First-principles data

Ba₂PO₃N (Pnma, no. 62) by r2SCANh → heat of formation -2.63 eV atom⁻¹
Zr₄MnCu (112) (I422, no. 97) by r²SCAN → E_vac − E_F 3.76 eV